CsKAgF5 (#47); r2SCAN; formation enthalpy: -2.14 eV per atom
CuAl2-type AgIn2; TPSS (remark: doubtful: it includes the strain energy of another functional's geometry); formation enthalpy: -0.03 eV per atom
Sc2Zn3Ge (#166); r²SCAN+SOC; formation enthalpy: -0.45 eV per atom
PdAl2 (#225); r²SCAN+SOC; formation enthalpy: -0.64 eV per atom